First-principles data

| Formula | Space group | System | Method | Average DOS within approximately ±0.4 eV of the Fermi level [states/eV per atom] |
|---|---|---|---|---|
| Nb3Te4 | P6_3/m | neutral tellurium on the niobium site, cell size N_atoms = 28 | r2SCAN meta-GGA | 0.368 |